PdPtGeSi (Pmc2₁) was studied in SevenNet-l3i5 (machine-learned potential), where its K0 equals 139 GPa.

The (11-20) surface of AuCu2 (P-3m1) (6.8 Å film) was studied in LDA, where its ⟨dNN⟩ equals 2.443 Å, its vertical distance between the film's topmost and bottommost nuclei equals 5.587 Å and its smallest interatomic separation equals 2.353 Å.

As measured, Ga0.8Al0.2As (alloy, F-43m) has a band gap of 1.7 eV (film, host layers of quantum well solar cell). ordered Ga₀.₈Al₀.₂As (Imm2) was studied in PBE+D3(BJ), where its theoretical E_gap equals 0.73 eV.

GaAl₅Sb₂As₄ (P3m1) was studied in PBEsol (remark: doubtful: the cell and its end members may not have kept one structure), where its mixing energy relative to Ga₃SbAs₂ and Al₃SbAs₂ in the P3m1 structure equals 8.869 meV atom⁻¹.

In the lab, ScN (Fm-3m) shows a band gap of 0.9 eV. cubic ScN was studied in PBE0, where its theoretical E_gap equals 1.60 eV.

Within r²SCAN, the α-WP₂(100) surface (11.2 Å thick film) is found to have an E_vac − EF of 4.76 eV.

the Ti₂ZrN₃(100) surface (C2/m) (6.5 Å thick film) was studied in LDA, where its E_vac − EF equals 2.93 eV.

Within PBE, Si incorporated on the Ga sublattice in ordered In₀.₅Ga₀.₅P (Pmn2₁) (biaxial ε∥ = -2.25% on (001), doping level 1/8) is found to have a substitution energy E_sub of 1.42 eV.